Calculated properties

According to r²SCAN+U, AgNi2IO6 [R3] has a convex hull distance ΔE_hull of 6 meV atom⁻¹, a volumetric mass density of 6.44 g/cm³ and a formation energy E_f calculated with spin–orbit coupling (SOC) of -0.695 eV atom⁻¹.